Calculated properties

r²SCAN predicts that SrF₂ [P6₃mc] has a magnetic moment of 0.00 μB per atom.
r²SCAN predicts that Mg2Cr5C3 [I4/mmm] has a magnetic moment of 0.00 μB per atom.
r2SCAN+rVV10 gives Zr₂SnS₆ [P-3m1] a magnetic moment of 0.00 μB per atom.
r²SCAN predicts that CaMgO₂ [P2₁/c] has a magnetic moment of 0.00 μB per atom.
r2SCAN+rVV10 gives CoAu₂Mo₂Te₅ [P2₁/m] a magnetic moment of 0.10 μB per atom.
r2SCAN+U+rVV10 gives BiCuNi₂O₆ [Pnma] a magnetic moment of 0.00 μB per atom.
r2SCAN+rVV10 gives CuS₂ [P-42₁m] a magnetic moment of 0.00 μB per atom.
r²SCAN predicts that ScZrTa₃C₅ [R3m] has a magnetic moment of 0.00 μB per atom.
r2SCAN+rVV10 predicts that ZnGa₂O₂ [Pnnm] has a magnetic moment of 0.00 μB per atom.
r2SCAN+U predicts that Cr₁₂O₁₇ [C2] has a magnetic moment of 0.00 μB per atom.
r²SCAN gives Hf₅NbC₆ [C2/m] a magnetic moment of 0.00 μB per atom.
HSE06+D3 predicts that BeTe₂O₃F₄ [Pmn2₁] has a magnetic moment of 0.00 μB per atom.
r²SCAN gives NaFeS2 [I4/mcm] a magnetic moment of 0.00 μB per atom.
r2SCAN+rVV10 predicts that RuPoBr₆ [P-1] has a magnetic moment of 0.00 μB per atom.
r2SCAN+rVV10 predicts that GaTiAsO₆ [P-31c] has a magnetic moment of 0.00 μB per atom.
r²SCAN gives FePtTe₃ [Pc] a magnetic moment of 0.00 μB per atom.
r²SCAN gives Cr₂Nb₃N₆ [P6₃/mcm] a magnetic moment of 0.32 μB per atom.
r2SCAN+rVV10 predicts that RhAs₄ [Ia-3d] has a magnetic moment of 0.00 μB per atom.
r2SCAN+rVV10 predicts that NiRh₂Sb₃ [P-6m2] has a magnetic moment of 0.00 μB per atom.
r²SCAN predicts that Ga₅Si [Pmma] has a magnetic moment of 0.00 μB per atom.
r2SCAN+U predicts that Fe₃OsO₇ [P-1] has a magnetic moment of 0.18 μB per atom.
GGA-PBEsol gives Mn₃RuN [P-4m2] (remark: the magnetic order is undecided) a magnetic moment of 0.00 μB per atom.
r²SCAN gives Zr₃O [P6₂22] a magnetic moment of 0.00 μB per atom.
r²SCAN predicts that Nb5B3 [Pmc21] has a magnetic moment of 0.00 μB per atom.
r2SCAN+D4 predicts that HgSb₂ [I4₁22] has a magnetic moment of 0.00 μB per atom.
r²SCAN gives Ga₂ReN₃ [Pmc2₁] a magnetic moment of 0.00 μB per atom.
r²SCAN predicts that Cr₃Fe₃BeGe₂ [P-62m] has a magnetic moment of 0.00 μB per atom.
r²SCAN gives Ta₈Mn₇In₅ [P4/mmm] a magnetic moment of 0.00 μB per atom.
r2SCAN+rVV10 predicts that InGaSb4 [F222] has a magnetic moment of 0.00 μB per atom.
r²SCAN predicts that MnCu2 [Pbcm] has a magnetic moment of 0.00 μB per atom.
r²SCAN predicts that Ag₂MgHfO₄ [C2/m] has a magnetic moment of 0.00 μB per atom.
r2SCAN+rVV10 predicts that Y₃RuSb₄ [R-3m] has a magnetic moment of 0.00 μB per atom.